| formula | space group | method | result |
|---|---|---|---|
| ZrNiAl-type LaPdSn | - | DFT (r2SCAN) | elastic constant (C11) 135 GPa; elastic constant (C12) 51.9 GPa; elastic constant (C13) 69.5 GPa; elastic constant (C33) 141 GPa; elastic constant (C44) 46.2 GPa |
| monoclinic Cu3Au2Zn4 | C2/m | DFT (r2SCAN) | elastic constant (C46) -1.6 GPa |
| monoclinic Y2Fe2Al2C | C2/m | DFT (r2SCAN) | elastic constant (C46) -12.1 GPa |
| triclinic C22H20N2O3 | P1 | r2SCAN+rVV10 | elastic constant (C11) 14.0 GPa; elastic constant (C12) 10.6 GPa; elastic constant (C13) 9.6 GPa; elastic constant (C22) 20.6 GPa; elastic constant (C23) 9.6 GPa; elastic constant (C33) 17.3 GPa |
| tetragonal LaMg8Ag4 | I4/mmm | DFT (r2SCAN) | elastic constant (C11) 106 GPa; elastic constant (C12) 27.0 GPa; elastic constant (C13) 30.8 GPa; elastic constant (C33) 112 GPa; elastic constant (C44) 14.2 GPa; elastic constant (C66) 17.2 GPa |
| monoclinic ordered AgGaSe1.5S0.5 | C2 | DFT (r2SCAN) | elastic constant (C44) 25.1 GPa; elastic constant (C55) 14.2 GPa; elastic constant (C66) 27.5 GPa; elastic constant (C15) -10.9 GPa; elastic constant (C25) -1.0 GPa; elastic constant (C35) -1.7 GPa |
| triclinic Fe7Co4Ga | P-1 | DFT (r2SCAN) | elastic constant (C24) -0.1 GPa; elastic constant (C25) 1.2 GPa; elastic constant (C26) 15.4 GPa; elastic constant (C34) -3.6 GPa; elastic constant (C35) -5.3 GPa; elastic constant (C36) 28.9 GPa |
| MoPd9Au2 | P4/mmm | DFT (r2SCAN) | elastic constant (C11) 232 GPa; elastic constant (C12) 175 GPa; elastic constant (C13) 159 GPa; elastic constant (C33) 224 GPa; elastic constant (C44) 75.7 GPa; elastic constant (C66) 92.4 GPa |
| triclinic C26H40O2 | P-1 | r2SCAN+rVV10 | elastic constant (C24) -2.4 GPa; elastic constant (C25) -0.9 GPa; elastic constant (C26) 0.6 GPa; elastic constant (C34) 1.8 GPa; elastic constant (C35) -4.7 GPa; elastic constant (C36) 5.1 GPa |
| C18H8CuF4N2O4 | P-1 | r2SCAN+rVV10 | elastic constant (C11) 34.9 GPa; elastic constant (C12) 24.5 GPa; elastic constant (C13) 15.0 GPa; elastic constant (C22) 29.3 GPa; elastic constant (C23) 13.0 GPa; elastic constant (C33) 19.0 GPa |
| tetragonal La2NTe | P4/nmm | r2SCAN+rVV10 | elastic constant (C11) 104 GPa; elastic constant (C12) 75.2 GPa; elastic constant (C13) 22.4 GPa; elastic constant (C33) 130 GPa; elastic constant (C44) 18.6 GPa; elastic constant (C66) 61.2 GPa |
| monoclinic CaMoF5 | C2/c | r2SCAN+U | elastic constant (C11) 171 GPa; elastic constant (C12) 14.8 GPa; elastic constant (C13) 56.2 GPa; elastic constant (C22) 146 GPa; elastic constant (C23) 51.4 GPa; elastic constant (C33) 111 GPa |